Crystal  Case  Method  Remark  Result
non-crystalline Al₂O₃ with F, in reconstructed form  one impact of a neutral 25 eV Ar atom, impinging normally, impact parameters 1.32 Å (F, 0.7 Å above the top) and 1.45 Å (Al, 0.5 Å below the top), slab 0 K  r2SCAN molecular dynamics  not checked against measurements; one trajectory, not a mean; a learned potential made the glass  N_broken (slab bonds, final) 0.00
freestanding monolayer h-BN  one impact of a neutral 5 eV Cl atom, incident along the normal, on a line that passes 0.71 Å from B at the top and 0.73 Å from N at the top, slab at 0 K  r2SCAN molecular dynamics  not checked against measurements; an atom too slow to escape was removed all the same; one trajectory, not a mean  N_broken (slab bonds, final) 0.00
Si(100)-(2×1):F with one F per dimer Si atom  one impact of a neutral 5 eV H atom, normal incidence, aimed 0.1 Å from the highest Si atom, on a line passing 0.59 Å from an F 1.5 Å above the top and 0.10 Å from an Si at the top, slab at 0 K  r2SCAN molecular dynamics  not checked against measurements; one trajectory, not a mean  N_broken (slab bonds, final) 0.00
non-crystalline SiO₂ with F, in reconstructed form  one impact of a neutral 50 eV Ar atom, off-normal angle 30°, line of incidence missing O at 2.6 Å below the top by 1.24 Å and Si at 4.0 Å below the top by 1.90 Å, substrate at 0 K  r2SCAN molecular dynamics  not checked against measurements; the slab is thin for this impact; one trajectory, not a mean; a learned potential made the glass  N_broken (slab bonds, final) 0.00
(100) face of TiN with no adsorbed species  one impact of a neutral 25 eV Kr atom, incident along the normal, aimed at a point 0.1 Å from the highest Ti atom, on a line that passes 0.10 Å from Ti 0.2 Å below the top and 0.10 Å from N 2.2 Å below the top, slab at 0 K  r2SCAN molecular dynamics  not checked against measurements; one trajectory, not a mean  N_broken (slab bonds, final) 0.00
4H-SiC(0001) with one H on each top Si atom  one impact of a neutral 25 eV Ar atom, normal incidence, aimed 0.1 Å from the highest Si atom, on a line passing 0.10 Å from an H 1.5 Å above the top and 0.10 Å from an Si at the top, slab at 0 K  r2SCAN molecular dynamics  not checked against measurements; one trajectory, not a mean  number of original slab bonds still broken between the remaining atoms after relaxation 0.00